First-principles data

crystal; space group; system; lab value; functional; remark; result
lanthanum bismuth aluminum oxide LaBiAl2O6; No. 164; -; -; SevenNet-0 (machine-learned potential); -; "single-crystal elastic constant C44 100.6 GPa; νH 0.418"
CGe2Pb2Sn; No. 156; -; -; DFT-PBE; -; N(E) within ~0.2 eV of EF 0.403 states/eV per atom
CdSSeZn; No. 160; biaxially strained by -1% in the (0001) plane; -; PET-OMat-S (machine-learned potential); -; "elastic strain energy 1.427 meV per atom; mean in-plane normal stress in the tension-positive convention -0.942 GPa"
half-Heusler GePtTi; -; -; -; DFT-PBE; -; "lowest Γ-point phonon frequency excluding acoustic modes (imaginary reported as negative) 189.7 cm⁻¹; mean clamped-ion dielectric constant 19.88; zero-frequency electronic refractive index (directional average) 4.459; birefringence Δn (ne − no) 0.000"
B2CS; No. 156; -; -; DFT (LDA); doubtful: it relaxed to a cell whose proportions differ from the given one's by over 8%; atomic volume 8.7 Å3/atom
O6Si2Zr; No. 21; -; -; DFT-PBE; -; atomic volume 17.4 Å3/atom
GeSiTiV; No. 6; -; -; PET-MAD-S 1.6 (machine-learned potential); -; formation energy from the elements -0.33 eV atom⁻¹
AsCaCr2P; No. 156; pressurized to 4 GPa; -; DFT-PBE; -; "cell parameter a 3.856 angstrom; lattice parameter c 6.992 angstrom; calculated density 4.609 g/cm³; average nearest-neighbour interatomic distance 2.465 angstrom; average distance from the Cr site to its first coordination shell 2.482 angstrom"
strontium tin zirconium oxide SrSnZr2O6; No. 123; -; -; DFT-PBE; -; atomic volume 14.5 Å3/atom
TaInS2; P63/mmc; -; -; DFT-PBE; -; formation energy from the elements -0.95 eV atom⁻¹
γ′-CFe4; -; magnetic ordering: ferromagnetic; -; DFT (r2SCAN); -; "N(E) within ~0.4 eV of EF 0.728 states/eV per atom; electron spin polarization in an energy window around EF -59.33 %; largest on-site spin moment 3.145 μB"
titania (TiO2); No. 62; biaxially strained by -1% in the (010) plane; unstrained TiO2 (phase not stated): density = 4.2 g/cm³ (300 K); DFT-PBE; -; "cell parameter a 5.921 angstrom; unit-cell edge length b 3.788 angstrom; lattice parameter c 8.974 angstrom; calculated density 2.635 g/cm³; average nearest-neighbour interatomic distance 1.846 angstrom; minimum first-shell coordination distance d_min of Ti 1.790 angstrom"
cubic zirconium mononitride; -; uniaxial strain ∥ [001]: +1.5%, transverse dimensions constant; -; MACE-MPA-0 (machine-learned potential); without LO-TO splitting; highest phonon wavenumber at q = 0 (without LO–TO splitting) 407 cm⁻¹
In4SbAs3; P3m1; -; -; PBE0; -; calculated min. direct gap 0.590 eV
AgFeO2; Cmcm; -; -; vdW-DF-C09; -; net spin moment 0.00 Bohr magnetons per atom
yttrium indium nitride Y4InN5; No. 166; in the Sc4InN5 lattice; -; DFT-PBE; -; calculated min. direct gap 0.625 eV
CGa2S; No. 156; -; -; rSCAN; doubtful: the cell isn't fully relaxed; electron band mass 0.40 m_0
intermetallic MgPb; No. 166; in the InPb lattice; -; DFT-PBE; -; "average nearest-neighbour interatomic distance 3.473 angstrom; mean Mg-site bond distance (CN = 12) 3.487 angstrom"
HfO2; P42/nmc; at 15 GPa; HfO2 (phase not stated) at ambient pressure: electronic permittivity = 4 (from refractive index squared); DFT-PBE; -; "lowest Γ-point phonon frequency excluding acoustic modes (imaginary reported as negative) 114.9 cm⁻¹; mean clamped-ion dielectric constant 5.092"
SeSnTe3W; No. 156; pressurized to 2 GPa; -; DFT (LDA); -; N(E) within ~0.2 eV of EF 0.391 states/eV per atom
yttrium scandium aluminum nitride Y2ScAlN4; No. 160; -; -; MACE-MPA-0 (machine-learned potential); -; compression modulus 185 GPa
AlInSb6Sc2Y2; No. 10; -; -; LAK; -; N(E) within ~0.4 eV of EF 0.352 states/eV per atom
scandium yttrium oxide ScYO3; No. 161; under uniaxial strain of -0.75% in the [0001] direction; -; DFT-PBEsol; -; atomic volume 12.6 Å3/atom
GePd4Si3; No. 6; -3% biaxial strain in (010), no Poisson relaxation; -; DFT-PBE; -; calculated electronic band gap 0.00 eV